PBEsol run on H2 Ni1 Ti2 in I4/mmm, no. 139 finished: DOS near EF (about ±0.2 eV) = 0.896 states/eV per atom
HSE06 run on Ag1 Cs1 K1 Sb1 in P21/m, no. 11 (remark: without LO-TO splitting) finished: highest Γ-point phonon frequency = 186 cm-1
HSE06 run on Ba2HgO2Cl2 in C2/m finished: theoretical energy gap = 5.09 eV
MN15-L run on Ba1 O4 Pb3 in I4mm, no. 107, uniaxially strained by -0.75% along [100] finished: theoretical lowest direct band-gap energy E_dir = 2.596 eV
r2SCAN run on Ag1 O5 P1 Zr1 in C2/c, no. 15 finished: average electron effective mass = 0.55 m0
PET-OMat-S (machine-learned potential) run on Al1 Ti1 W1 in Cmcm, no. 63 finished: lowest optical phonon frequency at Γ (imaginary shown as negative) = 84.98 cm-1
HISS+SOC run on Al4 Ga1 N2 P3 in I-4m2, no. 119, +1.6% biaxial strain parallel to (001) finished: cell volume per atom = 15.7 Å³ per atom
PBEsol run on MgIn2S2Te2 in C2 finished: E_form = -0.60 eV per atom